Computed values

* Pt4AlGe3 [Pm]: r²SCAN (remark: doubtful: the cell and its end members may not have kept one structure) energy relative to the composition-weighted average of PtGe and PtAl in their Pnma forms -29.82 meV per atom